Computed values

| Formula | Space group | System | Theory | Remark | Work function φ [eV] |
|---|---|---|---|---|---|
| FeIr3Ga2 | P4/mmm | (101) surface plane, 11.4 Å film | mBEEF | - | 4.67 |
| Ca2Mg5Y | I4/mmm | (100) surface, 13.3 Å film | PBEsol | - | 3.36 |
| Fe3Ni | Immm | (010) surface plane, 9.8 Å film | PBEsol | - | 4.82 |
| BaCa2Mg | - | slab cut parallel to the (110) plane, about 12 Å thick (on the ordered crystal's own axes) | r2SCAN | - | 2.66 |
| Ca2PdAu | Fm-3m | (110) surface plane, 7.5 Å film | r2SCAN | - | 2.97 |
| VRh | Cmmm | (100) surface plane, 17.3 Å film | r2SCAN | - | 4.59 |
| Ti5Pt4Pd | P4/mmm | (110) surface, 7.9 Å film | r2SCAN+D3(BJ)-ATM+SOC | - | 4.08 |
| ZrIr4Sn6 | - | slab cut parallel to the (001) plane, about 10 Å thick (on the ordered crystal's own axes), with Ge for the outermost Sn | HSE06 | - | 4.85 |
| Ti2Nb3Ru5 | C2/m | (100) surface plane, 19.4 Å film | PBEsol | - | 4.03 |
| La3FeGa3Ge2 | P-62m | (10-10) surface plane, 6.2 Å film | PBEsol | - | 3.39 |
| NbWSSe3 | Pmn21 | sheet, 2 layers | LDA | doubtful | 5.79 |
| Au7Zn2Ga2 | Imm2 | (010) surface plane, 12.4 Å film | HSE06 | - | 4.71 |
| Ti5WRu4 | P4/mmm | (101) surface plane, 9.0 Å film | HSE12 | - | 3.48 |
| ScTi2N2 | Immm | (010) surface plane, 6.2 Å film | LDA | - | 3.48 |
| ZrTaSi | - | (001) film, about 7 Å thick (on the ordered crystal's own axes), with Ti for the outermost Zr | r2SCAN | - | 3.79 |
| Ta3WMo | C2/m | (100) surface plane, 13.1 Å film | HSE06 | - | 3.87 |
| Ta4Nb5 | P-3m1 | (10-10) surface plane, 16.1 Å film | HISS | - | 3.82 |
| Sc2SbSe | Pmmn | (001) surface plane, 6.9 Å film | PBEsol | - | 4.46 |
| Sr5MgIn4 | P4/mmm | (110) surface, 11.4 Å film | PBEsol | - | 2.91 |
| ZrTiPd2 | P4/mmm | (110) surface plane, 6.5 Å film | PBEsol | - | 3.93 |
| BeSe | - | As_Se center in a sheet, 12.5% As | vdW-DF-cx | doubtful | 5.58 |
| Ti3MoRh | Cmcm | (001) surface plane, 6.6 Å film | HSE12s | - | 4.50 |
| ZnIn2Se4 | - | two-dimensional crystal | r2SCAN+D3(BJ) | doubtful | 6.54 |
| NbVRu2 | P4/mmm | (110) surface plane, 6.2 Å film | r2SCAN+rVV10 | - | 4.75 |